Simulation summary

Crystal  Space group  Case  Method  Remark  Result  measured
MgInAlO4  R3m  -  PBEsol  -  calculated smallest direct gap 2.784 eV  -
Fe2GeS2Se  Pc  -  MACE-MPA-0 (machine-learned potential)  -  lowest optical phonon at the zone centre (negative if imaginary) 107.4 cm⁻¹  -
TiMo2WFe8  P3m1  -  PBE  doubtful: it includes the strain energy of another functional's geometry  energy of mixing from TiMo3Fe8 and TiW3Fe8 in the P3m1 structure -0.192 meV/atom  -
SrCuP  P63/mmc  Sn_P defect, substitution level 1/8  r2SCAN+D3(BJ)-ATM  -  density of states within about 0.4 eV of the Fermi level 0.143 states/eV per atom  -
Ta2Nb3WC6  C2/m  (100) surface, slab thickness = 9.4 Å  r2SCAN  -  work function 4.01 eV  -
ordered Si0.5Ge0.5  R-3m  (0001) surface, H-terminated 19.2 Å slab  WC  -  ionization potential 4.44 eV  -
WPI  P63mc  two-dimensional crystal, 3 monolayers  PBE+D3(BJ)  -  calculated band gap 0.00 eV  -
Si6BiGe5  P1  two widely spaced dopants  PBEsol  -  calculated gap between filled and empty levels 0.000 eV  -
In2Ga2AlP5  R3m  (11-20) surface, slab thickness = 7.9 Å  PBEsol  -  electron affinity 4.16 eV  -
Sr2HfTiO6  I4/m  (100) surface, slab thickness = 8.5 Å  PBE  -  electron affinity 3.08 eV  -
inverse spinel MgGa2O4  Imma  -  HSE06@PBE  -  calculated widest gap near the Fermi level 4.399 eV; calculated gap between filled and empty levels 4.399 eV  -
K3NaSe2O6  P-3  -  PBEsol  -  bulk modulus 30 GPa  -
SnCrO4  Cmmm  -  PBEsol  -  density of states within about 0.4 eV of the Fermi level 0.318 states/eV per atom; spin polarisation near the Fermi level 99.99 %; largest spin moment on one atom 2.044 μB  -
ordered AlP0.2As0.8  I-4m2  Pb_Al defect (site 3 of 3), substitution level 1/25  PBE  doubtful: the moment doesn't fit the electron count, so bands are partly filled on this k-mesh  net spin moment of the cell 0.796 μB; largest spin moment on one atom 0.080 μB  -
ordered Hf0.25Zr0.75Se2  P-3m1  two-dimensional crystal, 3 monolayers  PBE+D3(BJ)  -  mean distance to the nearest neighbour 2.677 Å; height between the outermost atoms 15.30 Å; mean spacing of the layers 6.056 Å  -
Lu2Y2N3F3  Pm  -  HSE06@PBE  -  calculated band gap 3.11 eV  -
Pb3CdS4  R-3m  (11-20) surface, slab thickness = 8.2 Å  PBEsol  -  surface energy 0.34 J/m²  -
bcc In  -  -  PBE  -  density of states within about 0.4 eV of the Fermi level 0.483 states/eV per atom; elastic constant C11 29.12 GPa; elastic constant C12 36.80 GPa; elastic constant C44 5.33 GPa  -
TiN  -  -  PBE  doubtful: it includes the strain energy of another functional's geometry  formation energy -1.71 eV per atom  formation enthalpy -80.5 kcal/mol (face-centred cubic)
PtAl2  I4/mmm  Ag_Pt defect, biaxial ε∥ = +1% on (001), doping level 1/8  PBEsol  -  density of states within about 0.4 eV of the Fermi level 0.396 states/eV per atom  -
YAl3N4  C2/m  -  PBE  -  shortest distance between two atoms 1.981 Å  -
orthorhombic Mo2C  -  (010) surface, slab thickness = 9.1 Å  PBE  -  density of states within about 0.2 eV of the Fermi level 0.697 states/eV per atom  -
ordered Mg0.5Zn0.5O  C2/m  -  RPBE+D3  -  calculated band gap 2.31 eV  Mg0.5Zn0.5O (alloy): band gap 4.5 eV (film)
Ga3Sb2P  Cm  -  AM05  doubtful: the gap is so narrow that the bands may be crossed or inverted  calculated band gap 0.12 eV  -